First-principles data

With r2SCAN+rVV10, we obtain for dicarbonyl(methylcyclopentadienyl)(nitrosyl)molybdenum adsorbed on clean Pt(111) (A = 1.07 nm² per cell) (remark: its electronic state is in doubt) a shortest distance from the molecule's C to the surface's Pt of 1.97 Å, a shortest distance from the molecule's Mo to the surface's Pt of 2.92 Å, a maximum Mo-C bond elongation upon adsorption of 9 % and a Bader charge of the adsorbate of 0.29 e.